Simulation summary

Y4MgS5 (I4/m, tetragonal)
functional: r2SCAN meta-GGA
unscreened Drude ħω_p: 4.26 eV
lowest bare plasma energy over all polarisations: 3.64 eV
first (lowest) plasmon energy: 2.79 eV
width of the transparent window on the high-energy side of the plasmon: 1.52 eV
localized surface plasmon resonance quality factor −ε1/ε2 at 633 nm: 1.6
solar absorptance αs (opaque): 34 %

Ta2NbMo (F-43m, cubic)
functional: r2SCAN meta-GGA
unscreened Drude ħω_p: 8.36 eV
first (lowest) plasmon energy: 14.33 eV
localized surface plasmon resonance quality factor −ε1/ε2 at 633 nm: 0.02
solar absorptance αs (opaque): 33 %
visible transmittance T_vis at a film thickness of 10 nm: 21 %
mean ε2 over 800–2500 nm (interband only, no Drude term): 16

CaAu4Cd2 (I4/mmm, tetragonal)
functional: r2SCAN meta-GGA
unscreened Drude ħω_p: 5.64 eV
lowest bare plasma energy over all polarisations: 5.40 eV
localized surface plasmon resonance quality factor −ε1/ε2 at 633 nm: 0.63
solar absorptance αs (opaque): 30 %
visible transmittance T_vis at a film thickness of 10 nm: 23 %
hyperbolic bandwidth: 0.00 eV

Nb2MnRu (Fm-3m, cubic)
functional: r2SCAN meta-GGA
unscreened Drude ħω_p: 4.05 eV
first (lowest) plasmon energy: 10.48 eV
localized surface plasmon resonance quality factor −ε1/ε2 at 633 nm: 0.12
solar absorptance αs (opaque): 34 %
visible transmittance T_vis at a film thickness of 10 nm: 11 %
mean ε2 over 800–2500 nm (interband only, no Drude term): 57

ThRh2Cd (P4/mmm, tetragonal)
functional: r2SCAN meta-GGA
unscreened Drude ħω_p: 3.12 eV
lowest bare plasma energy over all polarisations: 2.86 eV
first (lowest) plasmon energy: 13.46 eV
solar absorptance αs (opaque): 48 %
visible transmittance T_vis at a film thickness of 10 nm: 17 %
hyperbolic bandwidth: 0.00 eV

TaRh2 (Pnma, orthorhombic)
functional: r2SCAN meta-GGA
unscreened Drude ħω_p: 2.74 eV
lowest bare plasma energy over all polarisations: 2.49 eV
first (lowest) plasmon energy: 11.37 eV
solar absorptance αs (opaque): 44 %
visible transmittance T_vis at a film thickness of 10 nm: 19 %
hyperbolic bandwidth: 0.00 eV

MgZrIr (Pnma)
functional: r2SCAN meta-GGA
unscreened Drude ħω_p: 3.95 eV
lowest bare plasma energy over all polarisations: 3.35 eV
first (lowest) plasmon energy: 14.96 eV
solar absorptance αs (opaque): 46 %
visible transmittance T_vis at a film thickness of 10 nm: 24 %
hyperbolic bandwidth: 0.00 eV

ZrNiAl-type TbPdAl
functional: r2SCAN meta-GGA
unscreened Drude ħω_p: 3.79 eV
lowest bare plasma energy over all polarisations: 3.03 eV
first (lowest) plasmon energy: 14.06 eV
localized surface plasmon resonance quality factor −ε1/ε2 at 633 nm: 0.09
solar absorptance αs (opaque): 41 %
visible transmittance T_vis at a film thickness of 10 nm: 31 %

CaGa2Al4 (Cmmm, orthorhombic)
functional: r2SCAN meta-GGA
unscreened Drude ħω_p: 6.37 eV
lowest bare plasma energy over all polarisations: 4.87 eV
first (lowest) plasmon energy: 14.21 eV
localized surface plasmon resonance quality factor −ε1/ε2 at 633 nm: 0.19
solar absorptance αs (opaque): 30 %
visible transmittance T_vis at a film thickness of 10 nm: 11 %

ErV6Sn6 (P6/mmm, hexagonal)
functional: r2SCAN meta-GGA
unscreened Drude ħω_p: 2.05 eV
lowest bare plasma energy over all polarisations: 1.80 eV
first (lowest) plasmon energy: 16.86 eV
solar absorptance αs (opaque): 47 %
visible transmittance T_vis at a film thickness of 10 nm: 30 %
hyperbolic bandwidth: 0.00 eV

La3Ni2Rh7 (R-3m, rhombohedral)
functional: r2SCAN meta-GGA
unscreened Drude ħω_p: 3.11 eV
lowest bare plasma energy over all polarisations: 2.64 eV
first (lowest) plasmon energy: 10.32 eV
localized surface plasmon resonance quality factor −ε1/ε2 at 633 nm: 0.33
solar absorptance αs (opaque): 35 %
visible transmittance T_vis at a film thickness of 10 nm: 19 %

ErReB4 (Pbam, orthorhombic)
functional: r2SCAN meta-GGA
unscreened Drude ħω_p: 2.63 eV
lowest bare plasma energy over all polarisations: 2.07 eV
first (lowest) plasmon energy: 22.21 eV
solar absorptance αs (opaque): 53 %
visible transmittance T_vis at a film thickness of 10 nm: 28 %
hyperbolic bandwidth: 0.00 eV

La2NiPt3Sn4 (P-4m2, tetragonal)
functional: r2SCAN meta-GGA
unscreened Drude ħω_p: 4.24 eV
lowest bare plasma energy over all polarisations: 3.03 eV
first (lowest) plasmon energy: 12.85 eV
localized surface plasmon resonance quality factor −ε1/ε2 at 633 nm: 0.09
solar absorptance αs (opaque): 44 %
visible transmittance T_vis at a film thickness of 10 nm: 34 %

TiTaMn2 (P4/mmm)
functional: r2SCAN meta-GGA
unscreened Drude ħω_p: 5.47 eV
first (lowest) plasmon energy: 10.79 eV
solar absorptance αs (opaque): 44 %
visible transmittance T_vis at a film thickness of 10 nm: 14 %
hyperbolic bandwidth: 0.00 eV
mean ε2 over 800–2500 nm (interband only, no Drude term): 17

Sc2AgGa3 (P3m1, trigonal)
functional: r2SCAN meta-GGA
unscreened Drude ħω_p: 2.49 eV
lowest bare plasma energy over all polarisations: 1.67 eV
first (lowest) plasmon energy: 13.56 eV
solar absorptance αs (opaque): 46 %
visible transmittance T_vis at a film thickness of 10 nm: 18 %
hyperbolic bandwidth: 0.00 eV

CaMg3Ir (P21/m)
functional: r2SCAN meta-GGA
unscreened Drude ħω_p: 4.08 eV
lowest bare plasma energy over all polarisations: 3.48 eV
first (lowest) plasmon energy: 9.01 eV
localized surface plasmon resonance quality factor −ε1/ε2 at 633 nm: 0.79
solar absorptance αs (opaque): 32 %
visible transmittance T_vis at a film thickness of 10 nm: 35 %

La8Ir3PtTe4 (R-3m)
functional: r2SCAN+rVV10
unscreened Drude ħω_p: 3.46 eV
lowest bare plasma energy over all polarisations: 3.38 eV
first (lowest) plasmon energy: 13.30 eV
solar absorptance αs (opaque): 61 %
visible transmittance T_vis at a film thickness of 10 nm: 44 %
hyperbolic bandwidth: 0.00 eV

VRhIr (Cmcm, orthorhombic)
functional: r2SCAN meta-GGA
unscreened Drude ħω_p: 4.74 eV
lowest bare plasma energy over all polarisations: 4.31 eV
localized surface plasmon resonance quality factor −ε1/ε2 at 633 nm: 0.02
solar absorptance αs (opaque): 30 %
visible transmittance T_vis at a film thickness of 10 nm: 7 %
hyperbolic bandwidth: 0.00 eV

Eu3Cu2Zn2P4 (P-3m1, trigonal)
functional: r2SCAN meta-GGA
unscreened Drude ħω_p: 1.36 eV
lowest bare plasma energy over all polarisations: 0.66 eV
first (lowest) plasmon energy: 14.89 eV
solar absorptance αs (opaque): 66 %
visible transmittance T_vis at a film thickness of 10 nm: 36 %
hyperbolic bandwidth: 0.00 eV

La2IrAl8 (P4/mmm)
functional: r2SCAN meta-GGA
unscreened Drude ħω_p: 4.58 eV
lowest bare plasma energy over all polarisations: 3.04 eV
first (lowest) plasmon energy: 14.69 eV
localized surface plasmon resonance quality factor −ε1/ε2 at 633 nm: 0.02
solar absorptance αs (opaque): 40 %
visible transmittance T_vis at a film thickness of 10 nm: 18 %

Y3Pd2Sn3 (Cmcm, orthorhombic)
functional: r2SCAN meta-GGA
unscreened Drude ħω_p: 2.57 eV
lowest bare plasma energy over all polarisations: 1.89 eV
first (lowest) plasmon energy: 13.50 eV
solar absorptance αs (opaque): 49 %
visible transmittance T_vis at a film thickness of 10 nm: 30 %
hyperbolic bandwidth: 0.00 eV

Ca4AuInN2 (Amm2, orthorhombic)
functional: r2SCAN meta-GGA
unscreened Drude ħω_p: 2.18 eV
lowest bare plasma energy over all polarisations: 0.49 eV
first (lowest) plasmon energy: 5.22 eV
solar absorptance αs (opaque): 56 %
visible transmittance T_vis at a film thickness of 10 nm: 44 %
hyperbolic bandwidth: 0.39 eV

Y2MgZr3N6 (C2/m, monoclinic)
functional: r2SCAN meta-GGA
unscreened Drude ħω_p: 5.02 eV
lowest bare plasma energy over all polarisations: 4.69 eV
first (lowest) plasmon energy: 2.00 eV
width of the transparent window on the high-energy side of the plasmon: 0.82 eV
localized surface plasmon resonance quality factor −ε1/ε2 at 633 nm: 0.21
solar absorptance αs (opaque): 47 %

Hf4NbC5 (R-3m, rhombohedral)
functional: r2SCAN meta-GGA
unscreened Drude ħω_p: 4.06 eV
lowest bare plasma energy over all polarisations: 3.71 eV
first (lowest) plasmon energy: 21.83 eV
solar absorptance αs (opaque): 53 %
visible transmittance T_vis at a film thickness of 10 nm: 33 %
hyperbolic bandwidth: 0.00 eV

SrAu3 (Pmmm)
functional: r2SCAN meta-GGA
unscreened Drude ħω_p: 5.40 eV
lowest bare plasma energy over all polarisations: 3.66 eV
first (lowest) plasmon energy: 8.22 eV
localized surface plasmon resonance quality factor −ε1/ε2 at 633 nm: 0.48
solar absorptance αs (opaque): 46 %
visible transmittance T_vis at a film thickness of 10 nm: 38 %

LaPtCuGa2 (P4/nmm)
functional: r2SCAN meta-GGA
unscreened Drude ħω_p: 4.18 eV
lowest bare plasma energy over all polarisations: 3.71 eV
first (lowest) plasmon energy: 13.14 eV
localized surface plasmon resonance quality factor −ε1/ε2 at 633 nm: 0.37
solar absorptance αs (opaque): 39 %
visible transmittance T_vis at a film thickness of 10 nm: 29 %

CsCoOsP2 (I-4m2, tetragonal)
functional: r2SCAN meta-GGA
unscreened Drude ħω_p: 2.51 eV
lowest bare plasma energy over all polarisations: 0.74 eV
first (lowest) plasmon energy: 13.79 eV
solar absorptance αs (opaque): 62 %
visible transmittance T_vis at a film thickness of 10 nm: 28 %
hyperbolic bandwidth: 0.16 eV

Hf3Fe2In3 (P-62m)
functional: r2SCAN meta-GGA
unscreened Drude ħω_p: 3.24 eV
lowest bare plasma energy over all polarisations: 2.38 eV
first (lowest) plasmon energy: 14.55 eV
solar absorptance αs (opaque): 44 %
visible transmittance T_vis at a film thickness of 10 nm: 25 %
hyperbolic bandwidth: 0.00 eV

MoCo2Ru (P4/mmm, tetragonal)
functional: r2SCAN meta-GGA
unscreened Drude ħω_p: 5.72 eV
lowest bare plasma energy over all polarisations: 5.65 eV
first (lowest) plasmon energy: 9.61 eV
localized surface plasmon resonance quality factor −ε1/ε2 at 633 nm: 0.08
solar absorptance αs (opaque): 31 %
visible transmittance T_vis at a film thickness of 10 nm: 8 %

Pd5Zn3 (Pbam)
functional: r2SCAN meta-GGA
unscreened Drude ħω_p: 3.92 eV
lowest bare plasma energy over all polarisations: 3.29 eV
localized surface plasmon resonance quality factor −ε1/ε2 at 633 nm: 0.48
solar absorptance αs (opaque): 35 %
visible transmittance T_vis at a film thickness of 10 nm: 25 %
hyperbolic bandwidth: 0.00 eV

Hf4Rh7Si6 (Im-3m, cubic)
functional: r2SCAN meta-GGA
unscreened Drude ħω_p: 2.03 eV
first (lowest) plasmon energy: 20.86 eV
solar absorptance αs (opaque): 48 %
visible transmittance T_vis at a film thickness of 10 nm: 19 %
mean ε2 over 800–2500 nm (interband only, no Drude term): 13

AgSb6Te10 (R-3m)
functional: r2SCAN+rVV10
unscreened Drude ħω_p: 1.51 eV
lowest bare plasma energy over all polarisations: 0.83 eV
first (lowest) plasmon energy: 16.35 eV
solar absorptance αs (opaque): 37 %
visible transmittance T_vis at a film thickness of 10 nm: 9 %
hyperbolic bandwidth: 0.00 eV